Computed values

We ran DFT-r2SCAN on trigonal Ta2Sr5Sb2O15 (P3m1, trigonal) and found that its me* is 0.99 m_e.

We ran DFT (LDA) on a sheet of MoSSe (Pnnm) (2 layers) (remark: doubtful) and found that its me* is 0.84 m_e.

We ran HSE06+D3(BJ) on monoclinic Sn4GaAl3Te4 (Pm, monoclinic) (remark: doubtful: the gap is so narrow that the bands may be inverted) and found that its me* is 0.42 m_e.

When SnSi4CGe4 (P1) is calculated with DFT-PBEsol (remark: doubtful: the gap is so narrow that the bands may be inverted), the me* is 0.25 m_e.

We ran DFT-PBEsol on monoclinic SnSc2ZnN4 (Pm, monoclinic) and found that its me* is 0.18 m_e.

We ran PBEsol+D3 on rhombohedral cadmium metastannate (R3c, rhombohedral) and found that its me* is 0.14 m_e.

We ran WC on orthorhombic AlB2PAs2 (Imm2, orthorhombic) and found that its me* is 0.35 m_e.

When monoclinic Mg5SrSe5S (Cm, monoclinic) is calculated with DFT-PBEsol (remark: doubtful), the me* is 0.16 m_e.

When trigonal MnLaSbO6 (P312, trigonal) is calculated with TASK, the me* is 1.58 m_e.

We ran HISS+SOC on monoclinic HgP2 (Cm, monoclinic) (remark: doubtful) and found that its me* is 0.11 m_e.

When Pb2CdO2I2 (C2/m) is calculated with OFR2 (remark: doubtful), the me* is 0.45 m_e.

When a sheet of GaSF (Pnnm) (3 layers) is calculated with rVV10, the me* is 0.30 m_e.

When a freestanding sheet of hexagonal tungsten ditelluride (P-6m2, hexagonal) (1-layer slab) is calculated with r2SCAN+rVV10, the me* is 0.30 m_e.

We ran mTASK on rhombohedral Al5P3AsSb (R3m, rhombohedral) and found that its me* is 0.33 m_e.

We ran DFT-PBEsol on monoclinic Zn5MgSTe5 (Pm, monoclinic) and found that its me* is 0.13 m_e.

When Ba4Mg4Si3Ge (Pm) is calculated with DFT-r2SCAN (remark: doubtful: the gap is so narrow that the bands may be inverted), the me* is 3.76 m_e.

When InSbTe3 (Pnma) is calculated with HSE06+D3(BJ), the me* is 0.31 m_e.

When orthorhombic aluminum vanadate (Cmcm, orthorhombic) is calculated with revTPSS (remark: doubtful), the me* is 2.28 m_e.

When tetragonal NiCs2Br5 (I4mm, tetragonal) is calculated with DFT-r2SCAN, the me* is 2.25 m_e.

When monoclinic InBi3Sb2Te9 (Cm, monoclinic) is calculated with r2SCAN+D3(BJ), the me* is 0.40 m_e.

When triclinic RaI3Br (P1, triclinic) is calculated with DFT-r2SCAN, the me* is 1.36 m_e.

When SrAlGaS4 (I222) is calculated with SCAN (remark: doubtful), the me* is 0.55 m_e.

When cubic Mg4SeO3 (Pm-3m, cubic) is calculated with DFT-PBEsol, the me* is 0.26 m_e.

We ran DFT-PBEsol on orthorhombic NbSc2LiN4 (Fmm2, orthorhombic) and found that its me* is 0.53 m_e.

When SnGeHf2Br12 (C2/m) is calculated with DFT-PBEsol (remark: doubtful), the me* is 0.56 m_e.

When 2H-WS2 (P63/mmc) is calculated with r2SCAN+rVV10, the me* is 0.53 m_e.

When monoclinic GaIn3Se3S (Pm, monoclinic) is calculated with DFT (LDA), the me* is 0.08 m_e.

We ran BLYP on trigonal PbGaIO6 (P312, trigonal) and found that its me* is 0.45 m_e.

When ScIn3GaN5 (R3m) is calculated with DFT-r2SCAN, the me* is 0.13 m_e.

We ran rev-vdW-DF2 on triclinic VNICl3 (P-1, triclinic) (remark: doubtful) and found that its me* is 7.64 m_e.

We ran rev-vdW-DF2 on monoclinic Ge4Se3Te (P2_1/m, monoclinic) and found that its me* is 0.27 m_e.

We ran r2SCAN+rVV10 on rhombohedral Mn2MgF6 (R-3, rhombohedral) and found that its me* is 0.57 m_e.